First-principles data

An O atom (bonded to 2 Ga and 2 Zn at 1.89 to 2.29 Å) in a-InGaZnO₄ (no defects, quench #5) was studied in r2SCAN (remark: such values missed their lab check; a learned potential made the glass), where its ¹⁷O quadrupolar coupling constant C_Q equals -1.63 MHz and its EFG asymmetry parameter η equals 0.83.